{"compound": "wurtzite-type GaN with zinc substituted on 8.33% and silicon on 8.33% of the cation sites", "system": "(0001) film, in-plane biaxial strain +2%, a single quasi-random Ga40Zn4Si4N48 configuration", "method": "DFT (LDA)", "remark": "not checked against measurements", "static permittivity perpendicular to c (at fixed strain)": 10.71, "static permittivity along c (at fixed strain)": 11.37}
{"compound": "wurtzite AlN with Ca on 16.7% of the cation sites and Ti on 16.7% of the cation sites", "system": "(0001) film at -2% biaxial strain, one quasi-random Al32Ca8Ti8N48 cell", "method": "r2SCAN+rVV10", "remark": "not checked against measurements", "static permittivity perpendicular to c (at fixed strain)": 9.92, "static permittivity along c (at fixed strain)": 12.16}